Task: estimate the harmonic transition-state theory on rev-vdW-DF2 result for the dissociation of adsorbed SiF3 into adsorbed SiF2 and F on Mo(110) (remark: this method missed its lab check on barriers).
Answer: log10 of the forward rate constant in s⁻¹ (200 °C) 7.1, log10 of the forward rate constant in s⁻¹ (300 °C) 8.1, log10 of the forward rate constant in s⁻¹ (400 °C) 8.9 and log10 of the backward rate constant in s⁻¹ (300 °C, per site at unit coverages) 9.7

Q: What does harmonic transition-state theory on RPBE//rev-vdW-DF2 give for the Ru(0001)-mediated fragmentation of Al(CH3)* into Al* and CH3*?
A: The log10 of the forward rate constant in s⁻¹ (200 °C) is -1.0, the log10 of the forward rate constant in s⁻¹ (300 °C) is 1.2, the log10 of the forward rate constant in s⁻¹ (400 °C) is 2.7 and the log10 of the backward rate constant in s⁻¹ (300 °C, per site at unit coverages) is 8.6.